formula, functional, remark, ion-clamped inverse interfacial capacitance Ci⁻¹ [m²/F], EOT increase with ions held fixed [Å]
C2/c Nb2O5(100) on a 1L WS2 substrate, r2SCAN+rVV10, an idealized interface; this method failed its lab check, 9.2, 3.2
Pnma CaZrO3(010) on P-6m2 WC(10-10), r2SCAN+rVV10, an idealized interface; this method failed its lab check, 0.2, 0.1
"a-SiO2 on a Ge(100) substrate, slab 1 of 3", r2SCAN+rVV10, an idealized interface; not checked against measurements, 3.7, 1.3
P42/nmc HfO2(100) (distorted by relaxation) on a Pm-3m RuAl(110) substrate, r2SCAN+rVV10, an idealized interface; this method failed its lab check, -0.2, -0.1